DFT results

Calculations on TaNb2Os3Rh6 (#12) with optPBE-vdW yield a V/N of 15.0 Å³/atom.
Calculations on RbK2ReO4 (#82) (under biaxial strain of +0.8% in the (001) plane) with LC-ωPBE yield a V/N of 19.7 Å³/atom.
With MACE-MPA-0 (machine-learned potential), we obtain for Co2MnNiB2 (#42) (+0.75% shear deformation between [001] and [100]) a lowest zone-center optical phonon frequency (negative if imaginary) of 138.4 cm⁻¹.
Calculations on Sc2AlTl (#225) with hybrid DFT (HSE06) (remark: without LO-TO splitting) yield a highest optical phonon frequency at Γ of 237 cm⁻¹.